Calculated properties

Q: What does MACE-MPA-0 (machine-learned potential) give for Zr2CoGe (space group P21/m)?
A: The volume is 18.0 A^3/atom.

Q: What does r²SCAN give for Ba$_3$In$_2$Ge$_4$ (space group C2/m)?
A: The volume is 29.3 A^3/atom.

Task: estimate the PBEsol result for HfZr$_3$Ti$_4$Al$_6$ (space group Imm2).
Answer: volume 17.5 A^3/atom

Q: What does HSE06 give for Rb$_2$BaCd$_2$Se$_4$ (space group C2/m)?
A: The volume is 34.6 A^3/atom.

Q: What does PBE0 give for half-Heusler TiNiGe?
A: The volume is 14.6 A^3/atom.

Task: estimate the PBEsol result for TaNbSbO7F (space group Amm2).
Answer: volume 12.0 A^3/atom

Q: What does PBEsol give for Rb$_2$BaCd$_2$Se$_2$S$_2$ (space group Cm)?
A: The volume is 31.4 A^3/atom.

Q: What does LDA give for SrMgGa (space group Pnma)?
A: The volume is 25.5 A^3/atom.

Q: What does r²SCAN give for In$_2$GaAlTe$_4$ (space group I$\bar{4}$2m)?
A: The volume is 31.1 A^3/atom.

Task: estimate the r²SCAN result for La$_{10}$N$_2$O$_4$Se$_7$S (space group Cm).
Answer: volume 23.6 A^3/atom

Q: What does PBEsol give for Sr$_2$Mg$_2$GaSn (space group P2$_1$/m)?
A: The volume is 28.3 A^3/atom.

Task: estimate the r²SCAN result for LaZn2GeC (space group Cmcm).
Answer: volume 17.5 A^3/atom